Crystal, Symmetry, Case, Method, Calculated density [g/cm³], Average nearest-neighbor distance ⟨dNN⟩ [Å], a [Å], Unit-cell parameter b [Å], c-axis lattice parameter [Å], Average bond length from Cu to its 8 closest atoms [Å]
Pd2AlCu, Pmma, 2 + 2 superlattice, r²SCAN, 9.249, 2.572, 4.043, 3.372, 7.990, 2.635